With RPBE on r2SCAN geometries, we obtain for an Pd atom dissolved interstitially in amorphous Cu<sub>50</sub>Ta<sub>50</sub> (relaxed from the largest voids, mean over sites) (remark: the same calculation in r2SCAN missed its lab check; a learned potential made the glass; single hops understate the barrier to diffusion) a barrier of the easiest single hop of 1.22 eV.